Computed values

DFT (PBEsol) run on Ge2Si (P3m1) finished: unit-cell edge length a = 3.961 Å, c-axis lattice parameter = 19.37 Å
DFT (PBEsol) run on (111)-oriented α-Fe surface, 9.0 Å thick finished: average DOS within approximately ±0.2 eV of the Fermi level = 1.141 states/eV per atom, spin polarization ratio near the Fermi energy = -1.35 %, maximum spin magnetic moment on a single atom = 2.841 Bohr magnetons
DFT (PBEsol) run on ScInGaN3 (P3m1), Al incorporated on the Ga sublattice, 1/4 substitution finished: substitution energy E_sub = -1.97 eV
DFT (PBEsol) run on (010)-oriented Ga3PAsSb surface (Cm), 6.1 Å thick finished: mean nearest-neighbour distance = 2.414 Å, film thickness t from the outermost nuclear positions = 4.779 Å, minimum interatomic distance = 2.322 Å
MACE-MPA-0 (machine-learned potential) run on Ta2Co (I4/mcm), (101) surface, 3.8 Å film finished: surface energy per unit area = 2.68 J/m^2
DFT (PBEsol) run on (101)-oriented BaCr2As2 surface (I4/mmm), 7.6 Å thick (remark: not the ground state; doubtful) finished: electron work function = 3.56 eV
r²SCAN+D3(BJ) run on ordered InSe0.5S0.5 (Pm), freestanding sheet, layer number N = 1 finished: E_f = -0.65 eV per atom
DFT (PBE) run on CrSi (P63/mmc), (11-20) surface, 8.3 Å film finished: net spin moment = 1.01 μB/atom
DFT (PBEsol) run on Bi2Te3, freestanding sheet finished: electron effective mass = 0.09 m₀
GFN1-xTB (tight binding) run on ordered TiS0.5Se1.5 (P3m1), Ta incorporated on the Ti sublattice (next to 6 Se), 1/8 substitution (remark: doubtful: it relaxed to a cell whose proportions differ from the given one's by over 8%) finished: average DOS within approximately ±0.4 eV of the Fermi level = 0.849 states/eV per atom
AM05 run on SnGeSi4 (C222_1) finished: E_f = 0.08 eV per atom
DFT (PBE) run on ordered GeSe0.75S0.25, freestanding sheet finished: maximum phonon frequency at Γ (simulation cell) = 292.4 cm⁻¹, alloy formation energy referenced to the corresponding GeSe and GeS sheets = 3.514 meV/atom